DFT results

We ran DFT-r2SCAN on K2GaF5 (P4/mmm) and found that its formation energy is -3.0 eV atom⁻¹.
We ran DFT-PBEsol on monoclinic CuPtAg4 (C2/m, no. 12) and found that its formation energy is 0.0 eV atom⁻¹.
We ran DFT-PBEsol on Ag2HgSiO4 (I-42m) and found that its formation energy is -1.1 eV atom⁻¹.
When tetragonal BaCdAsH (P4/nmm, no. 129) is calculated with DFT-PBEsol, the formation energy is -0.6 eV atom⁻¹.
When CaGeP2 (I-42d) is calculated with DFT-HSE06, the formation energy is -0.6 eV atom⁻¹.
When tetragonal MoAlN2 (I4_1/amd, no. 141) is calculated with DFT-HSE06, the formation energy is -0.6 eV atom⁻¹.
We ran DFT (LDA) on orthorhombic Mo2RhPt (Pmmm, no. 47) (remark: doubtful: it includes the strain energy of another functional's geometry) and found that its formation energy is -0.3 eV atom⁻¹.
We ran LAK on BeCd3Se4 (I-42m) (remark: doubtful: it includes the strain energy of another functional's geometry) and found that its formation energy is -0.8 eV atom⁻¹.
When tetragonal YNiGa2Al4 (P4/mmm, no. 123) is calculated with SCAN+rVV10, the formation energy is -0.6 eV atom⁻¹.
We ran SevenNet-l3i5 (machine-learned potential) on trigonal Sn2GeC9 (P3m1, no. 156) and found that its formation energy is 0.9 eV atom⁻¹.
We ran AM05 on Rb2MoI4Br2 (I4/mmm) and found that its formation energy is -0.9 eV atom⁻¹.
When Y4Ru3Pd (P4/mmm) is calculated with r2SCAN+SOC, the formation energy is -0.5 eV atom⁻¹.
We ran DFT-PBEsol on tetragonal ZrSnO4 (I4_1md, no. 109) and found that its formation energy is -2.6 eV atom⁻¹.
We ran N12 on tetragonal In4SnS3 (I4/mmm, no. 139) and found that its formation energy is -0.2 eV atom⁻¹.
We ran MACE-MPA-0 (machine-learned potential) on triclinic ZnInGaTeS3 (P1, no. 1) and found that its formation energy is -0.6 eV atom⁻¹.
When monoclinic ordered CaSe0.2S0.6Te0.2 (Cm, no. 8) is calculated with PET-MAD-S 1.6 (machine-learned potential), the formation energy is -2.3 eV atom⁻¹.
We ran DFT-PBEsol on rhombohedral SbScF6 (R-3, no. 148) and found that its formation energy is -3.1 eV atom⁻¹.
We ran optB88-vdW on orthorhombic Ca2MgTe3 (Cmcm, no. 63) (remark: doubtful: it includes the strain energy of another functional's geometry) and found that its formation energy is -1.4 eV atom⁻¹.
When CaAu2In (Fm-3m) is calculated with optB88-vdW (remark: doubtful: it includes the strain energy of another functional's geometry), the formation energy is -0.7 eV atom⁻¹.
When tetragonal CaMgS2 (P4/mmm, no. 123) is calculated with DFT-PBEsol, the formation energy is -1.8 eV atom⁻¹.
We ran MACE-MPA-0 (machine-learned potential) on monoclinic Na3EuBi2S6 (C2/m, no. 12) and found that its formation energy is -1.0 eV atom⁻¹.
We ran DFT-r2SCAN on Mg3Zn3S2Te4 (P1) and found that its formation energy is -0.9 eV atom⁻¹.
When tetragonal Y2LaGaN (P4/mmm, no. 123) is calculated with DFT-HSE06 (remark: doubtful: it includes the strain energy of another functional's geometry), the formation energy is -1.0 eV atom⁻¹.
When tetragonal RhIn2 (I4/mcm, no. 140) is calculated with r2SCAN-L, the formation energy is -0.4 eV atom⁻¹.
When Hf2TiZrN4 (P2/m) is calculated with optB86b-vdW (remark: doubtful: it includes the strain energy of another functional's geometry), the formation energy is -2.0 eV atom⁻¹.
In the lab, Cu2Al (phase not stated) shows a formation enthalpy of -16.5 kcal/mol (298 K). When Cu2Al (P21/m) is calculated with DFT-PBEsol, the formation energy is -0.2 eV atom⁻¹.
When cubic MnSi2 (Fm-3m, no. 225) is calculated with DFT-HSE06, the formation energy is 0.3 eV atom⁻¹.
We ran DFT-r2SCAN on IrNi2Ag (R-3m) and found that its formation energy is 0.2 eV atom⁻¹.
We ran SCAN+rVV10 on tetragonal Hf2Ir2BiSb (P-4m2, no. 115) and found that its formation energy is -1.0 eV atom⁻¹.
We ran DFT-PBEsol on MoRuIrO6 (P3m1) and found that its formation energy is -1.0 eV atom⁻¹.
We ran SCAN on orthorhombic Y2PdGa (Amm2, no. 38) and found that its formation energy is -0.9 eV atom⁻¹.
When monoclinic ordered Cu2FeSi0.5Ge0.5S4 (Pm, no. 6) is calculated with DFT-HSE06, the formation energy is -0.6 eV atom⁻¹.